{"formula": "Zr(NMe2)4 adsorbed on aminated monoclinic HfO2(001), with 3.8 bridging NH2 and 3.8 bridging OH per nm²", "case": "coverage 0.95 per nm², intact", "xc": "r2SCAN+rVV10", "remark": "partly dissociated, with a bond stretched by over 18%; the surface is metastable, as it has a lower form", "net Bader charge on the adsorbate [e]": 0.00, "vacuum level shift on adsorption [eV]": -0.03}
{"formula": "alpha-quartz SiO₂", "sg": "P3₂21", "case": "complex of C on the Si site and Sn on the Si site, in its lowest form at each charge", "xc": "DFT-r2SCAN", "remark": "the supercell may bias an open shell's anisotropy; not checked against measurements", "slope of the formation energy with tensile biaxial strain in the (001) plane (charge +1, Fermi level at the valence band top) [meV/%]": 25, "slope of the formation energy with tensile strain under uniaxial stress along [100] (charge +1, Fermi level at the valence band top, minimum over orientations) [meV/%]": -33, "slope of the formation energy with tensile strain under uniaxial stress along [100] (charge +1, Fermi level at the valence band top, maximum over orientations) [meV/%]": 82}